First-principles data

chlorinated monoclinic-phase HfO$_2$(-111), 2.3 nm⁻² terminal Cl plus 6.9 nm⁻² bridging Cl, recoil ejection of Cl from the surface, PKA: outermost Cl, Cl-Hf bonds to the surface: 1, polar angle 50° from the outward normal, random unblocked azimuth, 1.31 nm² cell, 0 K / r²SCAN molecular dynamics (remark: not checked against measurements; a weaker kick sends it skimming sideways, and might free it in the end) / recoil ejection threshold 8.92 eV / minimum recoil energy for ejection over the removal energy at frozen geometry 1.69